{"compound": "MnCo2Ni(110) surface", "space_group": "Pmm2", "system": "4.1 Å film", "method": "r2SCAN+rVV10", "density of states within about 0.2 eV of the Fermi energy [states/eV per atom]": 0.740, "spin polarization near the Fermi level [%]": -60.54, "highest spin magnetic moment among all atomic sites [μ_B]": 3.806}